compound; system; theory; remark; result
methylated a-SiO2 (SiOCH model) with 2.8 Si-CH3 and 1.4 OH per nm²; "reaction O-[C3H9Si]* + RuCpEt(CO)2 → O-Ru(C5H5)(CO)2* + [C3H9Si]Et (RuCpEt(CO)2 = dicarbonyl(cyclopentadienyl)(ethyl)ruthenium) at a full inhibitor layer of (dimethylamino)trimethylsilane (bound by SiMe3(NMe2) + H* → SiC3H9* + C2H7N; 0.7 per nm²), A = 1.45 nm² per cell"; ωB97M-V//r²SCAN+rVV10; "not checked against measurements; a spectator ligand has slipped on or left its metal; one patch of a glass that a learned potential made; the slab may have a lower form"; "reaction energy (from the separated reactants to the adsorbed products) 1.97 eV; reaction energy (from the separated reactants to the separated products) 2.79 eV"
SiH2I(ads) → SiH2(ads) + I(ads) on the Mo(321) surface; -; RPBE//rev-vdW-DF2; not checked against measurements; reaction energy (each species adsorbed separately) -1.76 eV
reaction Co(iPr-dad)* → Co(CH3CH(CH3)NCHCNCH(CH3)CH3)* + H* on Co/Si-terminated CoSi(100); iPr-dad: 1,4-diisopropyl-1,4-diazabutadiene; RPBE//rev-vdW-DF2; this method puts whole depositions too far uphill; reaction energy (each species adsorbed separately) 0.23 eV
splitting of CHCC* into co-products CH* and C2* on the (0001) face of ruthenium; -; RPBE//rev-vdW-DF2; not checked against measurements; reaction energy (each species adsorbed separately) -0.18 eV